Relaxed structures from a DFT study of an As vacancy near the interface of Al2O3 on cation-terminated In0.5Ga0.5As(001)

They can include metastable forms and reference structures, such as a clean host or a free molecule. Learned potentials proposed many of the starting structures, and made any amorphous part.

A periodic cell (Al58As47Ga28H2In28O98, charge -2, net moment 1 μB), relaxed in r2SCAN:
261
Lattice="11.849 0 0 0 11.7451 0 0.4268 0.5867 31.418" pbc="T T T"
In 6.56 5.617 0.008
In 0.459 0.147 0.066
Ga 9.112 3.164 0.094
O 7.882 10.626 0.136
Ga 2.674 3.375 0.289
In 11.416 6.635 0.291
In 6.143 0.098 0.473
Ga 2.901 9.203 0.858
Ga 8.968 9.303 0.882
As 4.354 4.833 1.538
As 7.65 1.864 1.663
As 10.249 4.743 1.678
As 1.676 1.703 1.835
As 1.529 7.518 1.843
As 7.509 7.522 1.767
As 10.546 10.822 1.891
As 4.419 10.662 2.01
In 0.058 3.265 3.148
In 5.91 3.34 3.067
Ga 9.014 0.406 3.237
Ga 3.067 6.116 3.219
Ga 8.869 6.13 3.256
In 6.003 9.015 3.321
In 0.075 9.165 3.339
Ga 3.008 0.385 3.41
As 4.476 1.842 4.72
As 10.313 1.874 4.721
As 1.684 4.679 4.679
As 7.522 4.667 4.706
As 4.328 7.623 4.744
As 10.299 7.611 4.695
As 7.641 10.59 4.654
As 1.694 10.581 4.816
In 6.047 0.298 6.163
In 11.895 0.353 6.187
Ga 3.055 3.251 6.181
Ga 8.933 3.262 6.203
In 0.093 6.174 6.16
In 5.971 6.168 6.195
Ga 8.961 9.113 6.159
Ga 3.034 9.098 6.257
As 1.685 1.797 7.641
As 10.339 4.712 7.638
As 7.585 7.659 7.632
As 4.438 10.577 7.641
As 10.315 10.585 7.634
As 7.615 1.764 7.673
As 4.403 4.687 7.679
As 1.657 7.629 7.692
Ga 3.051 0.298 9.08
Ga 8.987 0.299 9.147
In 11.938 3.253 9.143
Ga 3.026 6.133 9.142
Ga 8.973 6.187 9.084
In 5.996 9.103 9.149
In 11.906 9.142 9.14
In 6.029 3.235 9.162
As 4.428 1.712 10.566
As 10.376 1.754 10.622
As 1.678 4.695 10.641
As 7.672 4.716 10.584
As 4.404 7.587 10.582
As 10.313 7.634 10.569
As 1.664 10.641 10.564
As 7.606 10.576 10.6
Ga 3.078 3.149 12.045
Ga 2.964 9.063 11.958
In 6.05 0.314 12.105
Ga 9.051 3.268 12.088
In 6.044 6.141 12.067
In 11.904 6.204 12.093
Ga 8.953 9.085 12.055
In 12.002 0.361 12.169
As 4.375 10.474 13.374
As 7.651 1.842 13.534
As 4.447 4.618 13.45
As 1.655 7.689 13.527
As 10.356 10.537 13.479
As 10.444 4.67 13.635
As 7.625 7.598 13.556
As 1.717 1.874 13.684
Ga 2.714 5.782 14.827
Ga 3.028 11.875 14.849
Ga 9.114 0.378 14.905
In 5.838 8.975 14.921
Ga 9.021 6.121 15.037
In 6.004 3.268 15.057
In 11.783 9.011 15.066
In 0.596 3.849 15.308
As 7.563 10.634 16.103
As 4.671 1.305 16.298
As 4.297 7.289 16.267
As 10.52 1.806 16.388
As 1.621 10.556 16.38
As 7.68 4.601 16.565
As 10.362 7.433 16.667
Ga 2.866 8.764 17.544
Ga 8.738 9.054 17.466
In 0.589 5.57 17.732
In 6.311 6.484 17.751
In 0.299 0.471 17.98
Ga 8.983 2.86 17.977
O 1.429 7.629 18.144
In 6.486 11.971 18.06
Ga 3.425 1.893 18.175
O 7.271 8.225 18.386
O 1.625 2.059 18.601
O 7.954 1.516 18.92
O 4.428 3.204 19.033
O 3.423 9.701 18.963
H 9.666 3.755 19.052
O 8.738 10.177 19.086
O 3.458 5.938 19.484
O 3.993 0.769 19.625
Al 0.838 8.196 19.656
O 5.933 10.578 19.726
O 0.796 4.629 19.751
Al 4.655 4.755 19.769
O 6.125 5.787 19.778
O 11.28 9.206 19.825
Al 7.231 9.361 19.758
O 11.676 11.662 19.955
Al 1.21 2.958 20.066
Al 10.158 10.637 20.104
Al 4.115 10.787 20.069
Al 8.05 1.462 20.74
Al 4.419 2.23 20.697
O 11.785 7.026 20.682
O 11.517 2.481 20.797
O 2.202 8.253 20.825
O 6.304 2.142 20.924
Al 3.161 6.805 20.915
O 9.618 0.517 21.095
O 2.64 2.936 21.129
Al 0.51 5.503 21.221
O 7.17 8.252 21.193
Al 6.226 6.704 21.318
O 4.824 4.006 21.41
O 8.591 3.097 21.494
Al 10.887 8.41 21.462
O 9.509 9.659 21.497
Al 11.473 0.807 21.572
O 3.218 10.58 21.725
Al 10.333 3.27 21.908
Al 6.75 3.678 21.906
O 4.583 6.956 21.949
O 7.415 11.909 21.944
O 2.18 5.673 21.962
O 4.363 1.108 22.199
O 10.973 4.916 22.182
O 6.967 5.45 22.345
Al 2.15 9.23 22.318
O 1.281 0.909 22.366
Al 3.094 4.107 22.442
O 9.808 7.428 22.51
Al 8.406 8.608 22.542
O 0.329 9.105 22.518
Al 6.049 1.055 22.622
Al 9.029 11.468 22.792
Al 2.885 12.029 22.824
O 10.897 11.472 23.028
O 11.055 2.363 23.249
O 6.561 2.692 23.361
Al 10.3 6.026 23.441
O 1.624 3.77 23.601
O 2.861 8.115 23.551
O 4.176 4.782 23.689
O 8.539 9.988 23.733
Al 1.075 2.067 23.758
Al 3.803 6.585 23.756
Al 11.864 10.286 23.825
O 8.886 1.174 23.938
O 7.559 7.71 23.869
Al 7.319 5.991 24.022
O 1.853 10.392 24.01
O 8.982 5.188 24.223
O 2.828 1.306 24.331
O 6.226 0.458 24.388
O 11.757 6.376 24.408
Al 7.384 1.777 24.595
Al 1.192 5.123 24.72
O 5.242 6.821 24.744
Al 10.354 1.694 24.875
Al 2.425 9.004 25.02
Al 8.169 8.951 25.138
O 12.129 1.444 25.209
Al 5.055 4.724 25.236
O 6.824 4.819 25.241
O 2.634 5.968 25.235
O 11.048 9.589 25.223
O 6.356 9.561 25.418
O 9.481 7.595 25.558
Al 8.566 4.154 25.696
Al 11.415 7.795 25.678
O 10.267 3.371 25.769
Al 3.715 1.501 25.86
Al 5.397 8.169 25.896
Al 6.096 11.244 25.867
O 4.64 3.074 25.95
O 7.855 2.537 26.06
O 1.266 8.343 26.151
O 3.732 8.798 26.165
O 9.775 0.512 26.265
O 1.048 4.329 26.304
O 4.593 11.846 26.533
O 8.605 9.723 26.715
Al 10.304 10.524 26.695
Al 0.766 1.067 26.828
O 4.548 5.395 26.91
Al 2.633 5.138 27.011
O 11.165 6.604 27.042
O 2.418 1.521 27.107
Al 11.435 3.686 27.089
Al 9.398 6.677 27.057
O 6.598 7.488 27.068
O 12.118 11.194 27.057
O 8.765 5.058 27.233
O 6.967 12.072 27.213
Al 8.49 1.281 27.356
Al 2.61 8.139 27.552
Al 4.878 3.692 27.721
O 11.574 2.087 27.854
O 1.93 6.495 27.961
Al 7.638 8.854 28.048
Al 5.628 6.353 28.122
O 3.121 3.841 28.197
O 10.833 9.474 28.213
O 6.31 4.625 28.441
Al 12.125 6.238 28.449
O 4.182 7.608 28.356
O 6.065 9.728 28.444
Al 5.432 12.139 28.36
O 4.93 2.124 28.464
O 8.864 2.671 28.502
O 8.877 7.482 28.471
Al 12.22 10.444 28.62
Al 3.096 1.986 28.749
Al 8.059 4.22 28.693
O 11.771 4.522 28.681
O 1.971 9.555 28.664
O 9.249 12.06 28.818
O 3.727 11.926 29.135
Al 10.565 1.444 29.215
Al 5.191 8.582 29.425
Al 9.998 8.5 29.471
O 8.441 9.521 29.527
O 6.175 7.128 29.733
O 11.447 7.215 29.683
O 11.758 11.801 29.712
Al 3.03 10.499 29.752
Al 8.084 11.182 29.798
O 6.529 12.055 29.837
O 1.732 2.154 29.9
Al 0.658 3.563 30.023
O 8.411 4.745 30.371
O 10.915 2.695 30.563
O 4.17 9.395 30.577
H 4.114 3.295 30.715
O 1.497 4.684 31.067
O 10.447 8.838 31.192
O 2.134 10.809 31.229

A periodic cell (Al58As47Ga28H2In28O98, charge -1), relaxed in r2SCAN:
261
Lattice="11.849 0 0 0 11.7451 0 0.4268 0.5867 31.418" pbc="T T T"
In 6.53 5.629 0.027
In 0.476 0.121 0.063
Ga 9.104 3.141 0.106
O 7.864 10.586 0.14
Ga 2.672 3.325 0.258
In 11.442 6.594 0.279
In 6.131 0.066 0.464
Ga 2.908 9.175 0.852
Ga 8.974 9.273 0.853
As 4.379 4.758 1.525
As 7.644 1.823 1.656
As 10.25 4.721 1.671
As 1.674 1.681 1.833
As 1.543 7.482 1.833
As 7.523 7.477 1.75
As 10.542 10.791 1.88
As 4.411 10.641 2.008
In 11.887 3.227 3.136
In 5.914 3.276 3.086
Ga 9.011 0.375 3.225
Ga 3.09 6.095 3.199
Ga 8.869 6.087 3.254
In 5.985 8.973 3.292
In 0.067 9.126 3.322
Ga 2.991 0.354 3.405
As 1.667 4.656 4.644
As 7.617 10.56 4.624
As 4.442 1.812 4.722
As 10.288 1.855 4.716
As 7.5 4.646 4.698
As 4.312 7.604 4.733
As 10.276 7.59 4.679
As 1.664 10.559 4.8
In 6.012 0.257 6.146
In 11.91 6.142 6.137
Ga 8.931 9.095 6.139
In 11.862 0.326 6.173
Ga 3.015 3.232 6.168
Ga 8.898 3.244 6.192
In 5.943 6.145 6.182
Ga 2.998 9.084 6.238
As 1.64 1.776 7.628
As 7.562 1.752 7.644
As 10.281 4.709 7.629
As 7.536 7.657 7.608
As 4.387 10.562 7.633
As 10.269 10.574 7.614
As 4.347 4.687 7.653
As 1.61 7.617 7.659
Ga 2.997 0.281 9.08
Ga 8.92 0.286 9.114
In 5.961 3.224 9.119
In 11.876 3.233 9.114
Ga 2.968 6.136 9.118
Ga 8.899 6.191 9.076
In 5.947 9.092 9.137
In 11.853 9.118 9.108
As 4.379 1.71 10.545
As 10.236 7.653 10.549
As 10.283 1.757 10.575
As 1.608 4.697 10.594
As 7.536 4.743 10.563
As 4.329 7.601 10.566
As 1.59 10.612 10.556
As 7.543 10.577 10.577
Ga 3.001 3.154 11.983
Ga 8.926 3.272 12.013
In 11.821 6.198 12.033
Ga 2.918 9.072 11.975
In 5.991 0.31 12.092
In 11.857 0.313 12.114
In 5.917 6.169 12.101
Ga 8.873 9.099 12.054
As 4.302 10.52 13.393
As 1.625 1.819 13.537
As 7.582 1.86 13.499
As 4.303 4.607 13.472
As 10.268 4.713 13.519
As 1.525 7.701 13.499
As 10.235 10.553 13.512
As 7.54 7.625 13.553
Ga 2.528 5.793 14.766
Ga 9.006 0.422 14.946
In 5.849 9.098 14.935
Ga 2.967 11.964 14.859
In 5.928 3.244 15.026
In 0.375 3.691 15.008
Ga 8.97 6.18 15.052
In 11.667 9.004 15.082
As 4.293 7.31 16.232
As 4.477 1.484 16.331
As 1.574 10.54 16.318
As 7.399 10.809 16.279
As 10.528 1.812 16.432
As 7.639 4.572 16.512
As 10.338 7.421 16.692
Ga 8.715 9.099 17.396
Ga 2.9 8.835 17.509
Ga 3.156 2.915 17.729
In 6.336 6.471 17.723
In 0.431 0.472 17.99
Ga 8.931 2.856 17.997
In 2.084 5.423 18.011
O 1.593 7.524 18.162
In 6.129 0.39 18.303
O 7.292 8.197 18.327
O 1.694 2.063 18.621
O 7.914 1.504 18.92
O 4.512 3.252 19.016
O 3.325 9.776 18.96
H 9.595 3.767 19.064
O 8.808 10.107 19.075
O 3.564 5.935 19.547
O 4.373 0.671 19.607
Al 0.913 8.137 19.638
O 0.941 4.6 19.749
Al 7.303 9.29 19.733
Al 4.806 4.746 19.842
O 6.21 5.813 19.789
O 11.377 9.174 19.805
O 5.943 10.379 19.782
O 11.716 11.652 19.933
Al 1.261 2.905 20.102
Al 10.221 10.588 20.077
Al 4.177 10.719 20.103
Al 4.467 2.168 20.614
Al 8.093 1.447 20.739
O 11.869 6.996 20.694
O 11.558 2.466 20.814
O 2.272 8.231 20.834
O 6.358 2.153 20.936
Al 3.23 6.805 21.007
O 9.659 0.493 21.085
O 2.72 2.889 21.117
Al 0.572 5.466 21.212
O 7.289 8.199 21.181
Al 6.323 6.696 21.348
O 4.884 3.994 21.438
O 8.643 3.074 21.517
Al 10.961 8.379 21.451
O 9.597 9.627 21.486
Al 11.508 0.774 21.561
O 3.254 10.57 21.74
Al 10.377 3.249 21.929
Al 6.816 3.653 21.938
O 7.451 11.91 21.949
O 2.251 5.633 21.971
O 4.673 6.934 21.975
O 4.392 1.122 22.205
O 11.034 4.891 22.175
Al 2.19 9.22 22.329
O 1.316 0.898 22.364
Al 3.172 4.052 22.45
O 7.036 5.422 22.363
O 9.881 7.404 22.513
Al 8.487 8.585 22.534
O 0.379 9.088 22.518
Al 6.078 1.051 22.623
Al 9.069 11.46 22.787
Al 2.93 12.031 22.82
O 10.94 11.459 23.026
O 11.091 2.36 23.279
O 6.603 2.675 23.387
Al 10.355 5.996 23.437
O 1.677 3.739 23.598
O 2.908 8.084 23.55
O 4.225 4.753 23.713
O 8.589 9.97 23.719
Al 1.103 2.044 23.768
Al 3.846 6.553 23.8
Al 11.9 10.265 23.824
O 7.61 7.693 23.857
O 8.926 1.148 23.953
Al 7.38 5.975 24.037
O 1.886 10.362 24.02
O 9.039 5.169 24.24
O 2.856 1.28 24.343
O 11.802 6.349 24.413
O 6.255 12.183 24.396
Al 7.423 1.747 24.61
Al 1.235 5.094 24.714
O 5.292 6.802 24.764
Al 10.387 1.677 24.893
Al 2.459 8.976 25.02
Al 8.207 8.94 25.127
O 12.16 1.426 25.225
Al 5.111 4.683 25.249
O 2.668 5.95 25.24
O 11.081 9.571 25.224
O 6.875 4.804 25.257
O 6.394 9.544 25.422
O 9.51 7.581 25.565
Al 8.604 4.134 25.715
Al 11.446 7.773 25.675
O 10.297 3.351 25.793
Al 3.742 1.476 25.869
Al 5.434 8.155 25.902
Al 6.127 11.226 25.874
O 4.679 3.044 25.968
O 7.888 2.516 26.075
O 1.298 8.319 26.153
O 3.765 8.775 26.17
O 9.805 0.501 26.291
O 1.085 4.306 26.305
O 4.622 11.825 26.55
O 8.637 9.709 26.713
Al 10.335 10.507 26.693
Al 0.792 1.05 26.842
O 4.577 5.369 26.913
Al 2.665 5.118 27.011
O 11.192 6.583 27.04
O 2.445 1.506 27.119
Al 11.474 3.668 27.093
Al 9.426 6.658 27.06
O 6.623 7.473 27.087
O 12.147 11.176 27.065
O 6.992 12.056 27.226
O 8.786 5.042 27.259
Al 8.509 1.274 27.375
Al 2.636 8.12 27.551
Al 4.898 3.672 27.735
O 11.602 2.073 27.874
O 1.962 6.475 27.963
Al 7.671 8.838 28.044
Al 5.642 6.337 28.125
O 3.143 3.827 28.21
O 10.86 9.456 28.217
Al 12.156 6.222 28.442
O 4.207 7.589 28.365
Al 5.446 12.127 28.358
O 4.95 2.11 28.485
O 8.864 2.67 28.543
O 6.319 4.616 28.465
O 8.904 7.461 28.476
O 6.101 9.709 28.456
Al 0.396 10.425 28.625
Al 8.062 4.222 28.72
O 11.793 4.509 28.683
O 1.995 9.533 28.667
Al 3.115 1.972 28.759
O 9.258 12.056 28.842
O 3.741 11.913 29.147
Al 10.58 1.43 29.226
Al 5.215 8.568 29.427
Al 10.027 8.479 29.467
O 8.473 9.504 29.529
O 11.475 7.194 29.678
O 11.773 11.784 29.719
O 6.188 7.105 29.752
Al 3.05 10.48 29.752
Al 8.087 11.159 29.794
O 6.534 12.035 29.838
O 1.75 2.146 29.917
Al 0.663 3.548 30.025
O 8.346 4.754 30.436
O 10.916 2.692 30.572
O 4.192 9.378 30.581
H 4.136 3.256 30.707
O 1.505 4.67 31.072
O 10.467 8.8 31.195
O 2.142 10.779 31.228

A periodic cell (Al58As47Ga28H2In28O98, net moment 1 μB), relaxed in r2SCAN:
261
Lattice="11.849 0 0 0 11.7451 0 0.4268 0.5867 31.418" pbc="T T T"
In 6.537 5.633 0.019
In 0.479 0.125 0.053
Ga 9.11 3.145 0.105
O 7.883 10.594 0.132
Ga 2.67 3.336 0.253
In 11.454 6.592 0.273
In 6.145 0.066 0.458
Ga 2.914 9.18 0.844
Ga 8.986 9.276 0.847
As 4.384 4.766 1.523
As 7.649 1.827 1.656
As 10.256 4.725 1.67
As 7.529 7.483 1.744
As 1.675 1.687 1.827
As 1.55 7.488 1.831
As 10.549 10.797 1.878
As 4.418 10.646 2.001
In 11.888 3.228 3.134
In 5.917 3.281 3.079
Ga 9.016 0.379 3.223
Ga 3.099 6.106 3.198
Ga 8.875 6.093 3.247
In 5.99 8.977 3.284
In 0.073 9.131 3.315
Ga 2.998 0.363 3.394
As 1.672 4.662 4.636
As 7.62 10.563 4.624
As 4.446 1.819 4.719
As 10.29 1.855 4.723
As 7.506 4.65 4.693
As 4.321 7.617 4.742
As 10.28 7.596 4.677
As 1.669 10.568 4.793
In 6.014 0.262 6.138
In 11.917 6.146 6.125
Ga 8.935 9.097 6.135
In 11.866 0.323 6.17
Ga 3.017 3.242 6.155
Ga 8.897 3.249 6.19
In 5.958 6.152 6.176
Ga 3.003 9.105 6.236
As 1.638 1.79 7.622
As 7.557 1.756 7.65
As 4.355 4.695 7.645
As 10.285 4.715 7.625
As 1.616 7.626 7.65
As 7.553 7.657 7.619
As 4.383 10.589 7.647
As 10.274 10.568 7.621
Ga 2.992 0.323 9.088
Ga 8.921 0.286 9.103
In 5.947 3.225 9.118
In 11.867 3.232 9.102
Ga 2.989 6.16 9.094
Ga 8.922 6.191 9.083
In 5.945 9.095 9.118
In 11.846 9.094 9.109
As 1.597 10.604 10.535
As 4.336 1.775 10.592
As 10.284 1.757 10.579
As 1.61 4.72 10.563
As 7.533 4.747 10.557
As 4.341 7.603 10.572
As 10.28 7.606 10.599
As 7.545 10.571 10.562
In 5.98 0.325 12.036
Ga 2.971 3.279 12.027
Ga 8.905 3.275 11.99
Ga 2.926 9.083 11.96
Ga 8.882 9.082 12.019
In 11.865 0.277 12.079
In 5.928 6.169 12.106
In 11.916 6.171 12.097
As 4.322 10.527 13.362
As 1.619 1.833 13.537
As 7.545 1.865 13.47
As 10.276 4.705 13.544
As 7.565 7.621 13.548
As 10.187 10.563 13.483
As 4.273 4.715 13.572
As 1.57 7.738 13.561
Ga 3.002 11.977 14.82
Ga 8.896 0.385 14.926
In 11.483 2.849 14.924
In 5.931 9.174 14.891
In 5.924 3.267 14.999
Ga 2.917 6.234 15.026
In 11.581 8.987 15.035
Ga 8.967 6.185 15.087
As 1.526 10.559 16.186
As 4.498 1.475 16.303
As 7.393 10.789 16.311
As 4.507 7.59 16.428
As 7.664 4.532 16.501
As 10.394 1.308 16.656
As 10.354 7.429 16.721
Ga 2.833 8.978 17.493
Ga 8.76 9.135 17.457
Ga 3.16 2.857 17.721
In 6.483 6.444 17.768
In 2.057 5.464 17.873
Ga 8.925 2.749 17.964
O 1.632 7.621 18.138
In 6.103 0.398 18.285
O 7.389 8.176 18.381
In 1.23 11.671 18.502
O 1.762 1.961 18.666
O 7.857 1.477 18.939
O 4.508 3.254 18.991
H 9.616 3.68 18.995
O 2.887 10.19 18.958
O 8.772 10.168 19.127
O 3.537 5.929 19.47
O 4.388 0.688 19.62
Al 0.916 8.162 19.62
O 0.943 4.596 19.658
O 5.774 10.229 19.696
Al 4.787 4.754 19.813
O 6.2 5.817 19.795
O 11.368 9.192 19.755
Al 7.267 9.299 19.751
Al 1.253 2.903 20.069
Al 10.228 10.636 20.113
Al 4.109 10.758 20.13
O 11.806 11.616 20.116
Al 4.461 2.194 20.633
Al 8.081 1.448 20.746
O 11.889 7.011 20.657
O 11.562 2.483 20.798
O 2.321 8.26 20.778
O 6.345 2.161 20.951
Al 3.217 6.784 20.956
O 9.668 0.507 21.088
O 2.706 2.897 21.104
Al 0.56 5.452 21.14
O 7.272 8.218 21.199
O 4.864 4.004 21.414
Al 6.312 6.705 21.356
Al 10.963 8.385 21.429
O 8.634 3.081 21.501
O 9.618 9.633 21.494
Al 11.508 0.831 21.668
O 3.248 10.574 21.751
Al 10.372 3.26 21.903
Al 6.812 3.66 21.94
O 2.228 5.622 21.908
O 4.649 6.923 21.94
O 7.435 11.892 21.926
O 11.034 4.899 22.138
O 4.381 1.116 22.21
Al 2.195 9.21 22.317
O 1.337 0.913 22.405
Al 3.153 4.065 22.435
O 7.024 5.427 22.361
O 9.889 7.401 22.484
Al 8.497 8.587 22.535
O 0.39 9.094 22.487
Al 6.071 1.052 22.628
Al 9.059 11.461 22.799
Al 2.931 12.021 22.867
O 10.926 11.464 23.074
O 11.093 2.318 23.226
O 6.592 2.68 23.388
Al 10.361 5.997 23.418
O 2.903 8.078 23.533
O 1.674 3.756 23.593
O 4.22 4.757 23.697
O 8.585 9.972 23.717
Al 1.141 2.059 23.795
Al 3.85 6.556 23.797
Al 11.903 10.254 23.819
O 8.909 1.164 23.936
O 7.625 7.692 23.851
Al 7.381 5.979 24.035
O 1.896 10.363 24.008
O 9.043 5.167 24.216
O 2.869 1.289 24.37
O 11.803 6.353 24.399
O 6.254 12.182 24.392
Al 7.411 1.756 24.617
Al 1.237 5.109 24.715
O 5.307 6.81 24.738
Al 10.387 1.666 24.875
Al 2.464 8.97 25.012
Al 8.211 8.937 25.128
O 12.163 1.456 25.228
Al 5.116 4.672 25.236
O 6.881 4.802 25.247
O 2.675 5.961 25.229
O 11.086 9.559 25.214
O 6.4 9.542 25.413
O 9.513 7.577 25.561
Al 8.615 4.136 25.702
Al 11.448 7.771 25.673
O 10.307 3.353 25.761
Al 3.755 1.477 25.894
Al 5.442 8.153 25.895
Al 6.132 11.221 25.874
O 4.693 3.041 25.963
O 7.896 2.523 26.075
O 1.303 8.319 26.143
O 3.772 8.771 26.153
O 9.806 0.498 26.267
O 1.094 4.312 26.298
O 4.629 11.816 26.554
O 8.643 9.708 26.709
Al 10.34 10.507 26.687
Al 0.794 1.057 26.843
O 4.586 5.372 26.896
Al 2.674 5.122 27.01
O 11.2 6.58 27.033
O 12.148 11.18 27.05
O 2.448 1.507 27.129
Al 11.475 3.672 27.079
Al 9.433 6.657 27.058
O 6.635 7.471 27.075
O 8.801 5.036 27.248
O 6.999 12.06 27.216
Al 8.518 1.272 27.366
Al 2.643 8.124 27.545
Al 4.91 3.676 27.73
O 11.598 2.079 27.864
O 1.969 6.479 27.955
Al 7.68 8.837 28.042
Al 5.653 6.338 28.115
O 3.156 3.832 28.205
O 10.869 9.456 28.208
Al 12.164 6.222 28.437
O 4.218 7.592 28.351
O 6.109 9.71 28.447
Al 5.456 12.127 28.359
O 4.958 2.111 28.475
O 8.88 2.666 28.538
O 6.331 4.618 28.453
O 8.912 7.46 28.474
Al 0.402 10.432 28.614
Al 8.074 4.22 28.713
O 11.798 4.51 28.672
O 2.003 9.541 28.653
Al 3.124 1.978 28.766
O 9.269 12.051 28.823
Al 10.576 1.441 29.218
O 3.752 11.92 29.153
Al 5.221 8.571 29.419
Al 10.038 8.48 29.464
O 8.483 9.503 29.525
O 6.196 7.108 29.742
O 11.484 7.195 29.673
Al 3.055 10.484 29.746
O 11.779 11.793 29.706
Al 8.101 11.16 29.787
O 6.548 12.037 29.832
O 1.754 2.156 29.917
Al 0.663 3.555 30.02
O 8.353 4.753 30.43
O 10.918 2.698 30.569
O 4.196 9.379 30.573
H 4.137 3.274 30.701
O 1.502 4.682 31.065
O 10.479 8.802 31.191
O 2.145 10.781 31.222
